Computed values

When K3Be2ZnAs3 (P-62m) is calculated with r2SCAN+rVV10, the theoretical energy band gap is 1.22 eV.
We ran GGA-PBE on CeTe (Cmcm) and found that its formation energy is -1.25 eV/atom. As measured, CeTe (Fm-3m) has a formation enthalpy of -336 kJ/mol (calorimetry).
We ran an optimally tuned hybrid (PBE-based) on Cs2NaInBr6 (Fm-3m) and found that its tuned short-range exact-exchange admixture is 44.7 % and its WF spread Ω for the orbital used to tune the hybrid is 1.93 Å².
When HfPbF₆ (R3̄m) is calculated with r²SCAN, the net magnetic moment μ is 0.00 Bohr magnetons per atom.
We ran GGA-PBE on Zn₄Pt₅Rh₅Mn₆ (P4/m) and found that its formation energy is -0.38 eV/atom.
When La₄CaAs₂Te (I4/mcm) is calculated with GGA-PBE, the volume is 29.1 Å³ per atom.
When Pd₃Li₂O₇ (P3) is calculated with r²SCAN, the volume is 11.7 Å³ per atom.
When In₂RhCo (P4/mmm) is calculated with GGA-PBE, the net magnetic moment μ is 0.00 Bohr magnetons per atom.
We ran r²SCAN on Lu₂PbSrO₆ (R3) and found that its density is 8.42 g/cc and its atomization energy per atom is 5.87 eV/atom.
When Zr₃Lu₄O₁₂ (P1̄) is calculated with HSE, the theoretical minimum direct energy gap is 5.97 eV.
When HfNa₂O₃ (Immm) is calculated with r2SCAN, harmonic, the lowest zone-center optical phonon frequency from r2SCAN (imaginary modes shown as negative) is 77 cm-1, the r2SCAN maximum zone-center phonon frequency without the nonanalytic correction is 582 cm-1, the r2SCAN minimum phonon frequency ω_min over cell-doubling modes (< 0 if imaginary) is 24 cm-1, the softest unstable phonon frequency calculated with the r2SCAN functional (negative, or 0 if there is none) is 0 cm-1, the highest frequency in the r²SCAN phonon dispersion is 663 cm-1 and the average phonon frequency (r2SCAN) is 317 cm-1.
When monoclinic AgO is calculated with GGA-PBE, the bulk modulus is 57 GPa.